Calculations on a free-standing (111) film of 5 cation layers cut from rhombohedral (R3) HfO2 (indexed on a 5.1 × 5.1 × 5.1 Å cell, with 1 × (OH⁻ added on the positive face and H⁺ added on the negative face) per 44 Å² cell, faces named by its polarization as cut) with LDA on r2SCAN+rVV10 geometries (remark: not checked against measurements; the film left that phase as it relaxed, and what it became depends on the search) yield an excess energy per surface area (mean of both faces, relative to the crystal and free H2O at 0 K) of 0.665 J/m² and an energy relative to the bulk monoclinic (P21/c) phase and free H2O at 0 K of 365.6 meV per cation.
With r2SCAN+rVV10, we obtain for an unsupported (011) nanosheet comprising 12 cationic layers of orthorhombic Pbcn-ZrO2 (indexed on a 5.0 × 5.6 × 5.2 Å cell, bare) (remark: not checked against measurements; the Pbcn crystal isn't quite a minimum; the film left that phase as it relaxed, and what it became depends on the search) an excess energy per surface area (mean of both faces, relative to the crystal) of 1.662 J/m², an energy relative to the bulk monoclinic (P21/c) phase of 474.7 meV per cation and a magnitude of the difference between its faces' vacuum levels of 0.01 eV.